Simulation summary

EAM (force field) predicts that Fe2CoCu (P2/m) (remark: without LO-TO splitting) has a highest phonon wavenumber at q = 0 (without LO–TO splitting) of 291 cm⁻¹. DFT (PBEsol) gives monoclinic AlIn₂Cu₃O₆ (C2/m, #12) a CBM effective mass of 0.50 m0.